Calculated properties

With scalar-relativistic r2SCAN, we obtain for the isolated neutral Co–Ni diatomic system (unrestricted formalism, lowest electronic state obtained) an expectation value of S² (0.25 Å apart) of 4.01, an expectation value of S² (0.3 Å apart) of 3.97, an expectation value of S² (0.35 Å apart) of 0.76, an expectation value of S² (0.4 Å apart) of 3.76, an expectation value of S² (0.45 Å apart) of 0.75 and an expectation value of S² (0.5 Å apart) of 3.75.
With scalar-relativistic r2SCAN, we obtain for the isolated neutral Tc–Lu diatomic system (unrestricted formalism, lowest electronic state obtained) an expectation value of S² (0.8 Å apart) of 0.00, an expectation value of S² (0.9 Å apart) of 0.00, an expectation value of S² (1 Å apart) of 0.00, an expectation value of S² (1.1 Å apart) of 0.00, an expectation value of S² (1.2 Å apart) of 0.00 and an expectation value of S² (1.3 Å apart) of 0.00.
With scalar-relativistic r2SCAN, we obtain for the isolated neutral As–Ta diatomic system (unrestricted formalism, lowest electronic state obtained) an expectation value of S² (0.35 Å apart) of 0.00, an expectation value of S² (0.4 Å apart) of 0.00, an expectation value of S² (0.45 Å apart) of 0.00, an expectation value of S² (0.5 Å apart) of 0.00, an expectation value of S² (0.6 Å apart) of 0.00 and an expectation value of S² (0.7 Å apart) of 0.00.
With scalar-relativistic r2SCAN, we obtain for the isolated neutral Be–Tl diatomic system (unrestricted formalism, lowest electronic state obtained) an expectation value of S² (0.15 Å apart) of 0.76, an expectation value of S² (0.2 Å apart) of 0.76, an expectation value of S² (0.25 Å apart) of 0.76, an expectation value of S² (0.3 Å apart) of 0.76, an expectation value of S² (0.35 Å apart) of 0.76 and an expectation value of S² (0.4 Å apart) of 0.76.
With scalar-relativistic r2SCAN, we obtain for an isolated pair of neutral He and Hf atoms (lowest electronic state found, spin-unrestricted) an expectation value of S² (0.1 Å apart) of 12, an expectation value of S² (0.125 Å apart) of 12, an expectation value of S² (0.15 Å apart) of 12, an expectation value of S² (0.2 Å apart) of 12, an expectation value of S² (0.25 Å apart) of 6.01 and an expectation value of S² (0.3 Å apart) of 6.01.
With scalar-relativistic r2SCAN, we obtain for the isolated neutral Fe–In diatomic system (unrestricted formalism, lowest electronic state obtained) an expectation value of S² (0.7 Å apart) of 0.77, an expectation value of S² (0.8 Å apart) of 0.82, an expectation value of S² (0.9 Å apart) of 2.00, an expectation value of S² (1 Å apart) of 8.76, an expectation value of S² (1.1 Å apart) of 8.76 and an expectation value of S² (1.2 Å apart) of 1.51.
Calculations on the isolated neutral Kr–In diatomic system (unrestricted formalism, lowest electronic state obtained) with scalar-relativistic r2SCAN yield an expectation value of S² (0.3 Å apart) of 3.75, an expectation value of S² (0.35 Å apart) of 0.77, an expectation value of S² (0.4 Å apart) of 0.75, an expectation value of S² (0.45 Å apart) of 3.83, an expectation value of S² (0.5 Å apart) of 3.75 and an expectation value of S² (0.6 Å apart) of 3.76.
Calculations on the isolated neutral Ne–Al diatomic system (unrestricted formalism, lowest electronic state obtained) with scalar-relativistic r2SCAN (remark: the basis may hold a barely bound electron too tightly) yield an expectation value of S² (0.125 Å apart) of 0.76.